{"compound": "a-HfO₂ with OH coverage of 6.7 nm⁻²", "system": "Si atom (bonded to 2 H and 2 N) of intact adsorbed SiH2(NMe2)2, θ = 0.84 nm⁻²", "method": "PBEsol ΔSCF on r2SCAN+rVV10 geometries", "remark": "not checked against measurements; one small patch, and a learned potential made the glass", "core-level Si 2p3/2 binding-energy shift (relative to Si bonded to 2 H and 2 N in gaseous SiH2(NMe2)2) [eV]": -0.53}
{"compound": "As DB (backed by 2 Ga) near the Al₂O₃/GaAs(001) interface (As-terminated GaAs)", "system": "0.7 Å into the GaAs from interface 1, the upper As-terminated (001) face of GaAs against Al2O3, total charge 0, reaction: among the atoms of As-H + H2O, a step that breaks As-H and O-H and forms As-As, Al-O and H-H", "method": "HISS", "remark": "one path at one site in one model; a more direct path may be much lower; not checked against measurements", "ETS − [E(neutral passivated site) + E(H₂O, gas)] [eV]": 0.14}
{"compound": "monoclinic zirconium dioxide", "system": "Ge_{Zr}–Si_{Zr} complex, charge -2, C1 symmetry, local vibrational mode: the 2nd highest of 3", "method": "PBEsol at r2SCAN's lattice", "remark": "its lab check passed, but had no case like this; the structure may be metastable in r2SCAN", "wave number within the harmonic approximation [cm⁻¹]": 877}
{"compound": "elementary step PH₂* → PH* + H* at the Al/Ru-terminated (110) surface of RuAl", "method": "harmonic transition-state theory on r2SCAN+rVV10//rev-vdW-DF2", "remark": "the same calculation in rev-vdW-DF2 missed its lab check on barriers; the saddle is mainly another motion than the bond's breaking; the slab's lower magnetic state isn't used", "log10(k1/s⁻¹), forward step, T = 200 °C": 9.1, "log10(k1/s⁻¹), forward step, T = 300 °C": 9.8, "log10(k1/s⁻¹), forward step, T = 400 °C": 10.3, "log10 of the reverse reaction rate per site in s⁻¹ at unit coverages and 300 °C": 5.4}
{"compound": "indium gallium oxide (amorphous, 2 In per 1 Ga)", "system": "O atom (bonded to 1 In and 2 Ga; 3.28 Å from the defect) at interstitial H (charge -1; as H on metal; nearest metals In at 1.9 Å, In at 2.3 Å, Ga at 3.0 Å, Ga at 3.1 Å and In at 3.2 Å)", "method": "r²SCAN", "remark": "such values missed their lab check; a learned potential made the glass; usually not the lowest form at this charge", "¹⁷O quadrupole coupling constant (C_Q) [MHz]": 5.93, "quadrupole asymmetry parameter η": 0.65}
{"compound": "adsorbate-free Cu(111)", "system": "reaction N2H4 → NHNH2* + H* (dissociative adsorption), lateral cell area of 0.88 nm²", "method": "r2SCAN+rVV10", "remark": "this method missed its lab check on barriers", "activation energy from the adsorbed state [eV]": 1.25, "apparent activation energy (TS relative to the separated reactants) [eV]": 0.27, "reverse reaction barrier [eV]": 1.32, "overall reaction barrier, maximum energy rise from any state to a subsequent state [eV]": 1.25}
{"compound": "cubic yttria", "space_group": "Ia-3", "system": "N_{O}–Si_{Y} complex, charge -1, spin 1/2, on the Y site with 6 O at a mean 2.28 Å, about C1 symmetry, nucleus: Y with 6 O at 2.22 to 2.78 Å, 3.89 Å from the atom with the most spin", "method": "r2SCAN on HSE06 geometries", "remark": "hardly checked against measurements for such a metal; this charge is never the stable one; the orbital term is left out, and may be large; the isotropic part lacks core polarization", "isotropic part of the ⁸⁹Y hyperfine tensor [MHz]": -66.7, "anisotropic ⁸⁹Y hyperfine parameter b (A∥ = a + 2b) [MHz]": -5.57}
{"compound": "gaseous AlOBr", "system": "name: bromooxoaluminium", "method": "binary-encounter-Bethe (BEB) theory on G0W0 levels//ωB97X-D3(BJ)", "remark": "not checked against measurements", "total ionization cross section at an incident electron energy of 100 eV [Å²]": 8.35, "total ionization cross section at an incident electron energy of 200 eV [Å²]": 6.48, "total ionization cross section at an incident electron energy of 500 eV [Å²]": 3.74, "total ionization cross section at an incident electron energy of 1000 eV [Å²]": 2.25}
{"compound": "bare Co(0001)", "system": "Cl atom (bonded to 3 Co of the surface) of the adsorbed product of the step SiCl4 → SiCl3* + Cl*, coverage 1.19 per nm²", "method": "r2SCAN on r2SCAN+rVV10 geometries", "remark": "the product may have lower forms", "ground-state partial charge on Cl from Bader analysis [e]": -0.54, "Bader charge on Cl in the core-hole state, including the charge of the hole [e]": -0.04, "adsorbate Bader electron gain in the core-hole state (overstates charge transfer)": 0.57}
{"compound": "reaction SiH3CH3* → CH3* + SiH3* on Ni/Si-terminated NiSi(111) precovered with 1.9 dmap per nm²", "system": "1.54 nm² cell, dmap: 1-dimethylamino-2-propoxide", "method": "harmonic transition-state theory on rev-vdW-DF2", "remark": "this method missed its lab check on clean surfaces' barriers; an adsorbed state may be short-lived; the layer has a lower arrangement that the search missed; a lower path, on which other bonds change too, may exist", "log10(k1/s⁻¹), forward step, T = 200 °C": -6.6, "log10(k1/s⁻¹), forward step, T = 300 °C": -3.5, "log10(k1/s⁻¹), forward step, T = 400 °C": -1.3}
{"compound": "layered hexagonal AlN co-doped with 4.17 cat% Ga and 4.17 cat% Gd, held flat", "system": "zero pressure, one Al₄₄Ga₂Gd₂N₄₈ SQS", "method": "HSE06 on r2SCAN+rVV10 geometries", "remark": "not checked against measurements", "energy above the wurtzite phase [meV per formula unit]": 243.3}
{"compound": "excess chlorine atom in a-W₃₆Si₁₄N₅₀", "system": "avg. over cells, lowest-energy site occupancy 1/2, equilibrium with Cl₂ (ideal gas)", "method": "RPBE on rescaled r2SCAN geometries", "remark": "not checked against measurements; a cell of the glass isn't fully settled; a site's energy may be too low, if the glass itself settled; a most stable site has a host atom moved to another place, and a lower one may have been missed; a learned potential made the glass", "gas pressure at 25 °C as log₁₀(p/bar)": -6.9, "gas pressure at 100 °C as log₁₀(p/bar)": -3.7, "gas pressure at 400 °C as log₁₀(p/bar)": 1.9}